Calculated properties

formula  theory  E<sub>step</sub> − E<sub>terrace</sub> (adatom at the lower step edge) [eV]
single Mg adatom at an A step (with a square microfacet) of Rh(111)  RPBE  -0.803